DFT results

YIn3O6 (Pm) | revTPSS (remark: doubtful: it includes the strain energy of another functional's geometry) | mixing energy relative to Y2O3 and In2O3 in the P21/m structure 3.611 meV per atom
Nb4V2C3N3 (100) surface (C2/m), d_slab = 13.7 Å | PBE | work function Φ 3.95 eV
CdHgSe2 (11-20) surface (P3m1), d_slab = 6.6 Å | PBE | conduction band minimum below the vacuum level 4.38 eV
In5N2As3 (R3m), (11-20) surface, 7.9 Å film | PBEsol | mean nearest-neighbour distance 2.316 angstrom | geometric slab thickness excluding atomic radii 7.238 angstrom | minimum distance between any two atoms 2.086 angstrom
K2PdCl4 (P4/mmm), strontium dopant on a potassium site (SrK), on 1 of 8 sublattice sites | r²SCAN+rVV10 | substitutional energy -2.02 eV
FePt2Ni (110) surface (Pmmm), d_slab = 6.5 Å | PBEsol | mean nearest-neighbour distance 2.579 angstrom | geometric slab thickness excluding atomic radii 4.257 angstrom | minimum distance between any two atoms 2.561 angstrom
LiNbO3-type MgSiO3 (11-20) surface, d_slab = 9.8 Å | HSE06@PBE | calculated band gap 5.25 eV; vs experiment: bulk MgSiO3 (enstatite, Pbca): band gap = 8.8 eV (300 K, normal-incidence specular reflectance)
chalcopyrite CuGaSe2 (I-42d), (110) surface, 7.9 Å film | PBE | E_vac − E_VBM 5.12 eV
BiScSTe2 (R3m), free-standing 2D crystal, N = 2 layers | PBE+D3(BJ) | mean nearest-neighbour distance 2.866 angstrom | z_max − z_min of the atomic positions 16.69 angstrom | average layer spacing d_avg 9.835 angstrom
LaGa2 (11-20) surface (P6/mmm), d_slab = 10.7 Å | PBE (remark: doubtful: it includes the strain energy of another functional's geometry) | γ_surf 1.16 J m⁻²
Sn3H, free-standing 2D crystal, Br substituted for the outermost H atoms | PBE | work function Φ 5.78 eV
SiS2, free-standing 2D crystal | r2SCAN | E_vac − E_VBM 6.86 eV
TlCl (Cmcm) | r2SCAN | a-axis length 4.229 angstrom | unit cell dimension b 12.12 angstrom | c 4.779 angstrom
BaSrSi4 (P2/m), As substituting for Si (site 1 of 2), 1 in 16 | PBEsol | a-axis length 5.121 angstrom | unit cell dimension b 4.045 angstrom | c 6.940 angstrom | avg. dopant–NN distance (3 neighbors) 2.507 angstrom | volumetric strain based on volume per atom 0.616 %
CsNbF6 (11-20) surface (R-3), d_slab = 8.0 Å | PBEsol | γ_surf 0.07 J m⁻²
CSi2 (P3m1), neutral C vacancy (site 1 of 2), 24-atom cell, C-rich | r2SCAN (remark: doubtful: it includes the strain energy of another functional's geometry) | energy of formation 1.34 eV
Al2AsP (P-4m2), neutral P vacancy, 32-atom cell, from the pure elements | MACE-MPA-0 (machine-learned potential) | energy of formation 3.60 eV
PdAl2 (111) surface (Fm-3m), d_slab = 6.9 Å | PBEsol | near-Fermi-level density of states (DOS, window half-width ≈ 0.2 eV) 0.456 states/eV per atom
Ga2GeTe (11-20) surface (R3m), d_slab = 8.3 Å | r²SCAN+D3(BJ) | calculated band gap 0.78 eV
HfZrO4 (100) surface (Pmmn), d_slab = 5.3 Å | LDA | conduction band minimum below the vacuum level 2.42 eV
In2PAs (11-20) surface (P3m1), d_slab = 8.4 Å | HSE06@PBE | E_vac − E_VBM 5.58 eV
AgCuS (010) surface (Pnma), d_slab = 5.9 Å | PBEsol | conduction band minimum below the vacuum level 3.97 eV
LuIn3 (Pm-3m), (111) surface, 5.2 Å film | PBEsol | work function Φ 3.74 eV
MgCd2Zn2S5 (Cm), neutral zinc on the cadmium site (ZnCd) (site 2 of 2), cell size N_atoms = 30 | HSE06@PBE | calculated maximum gap around the Fermi energy 2.682 eV | calculated energy gap between occupied and unoccupied states 2.682 eV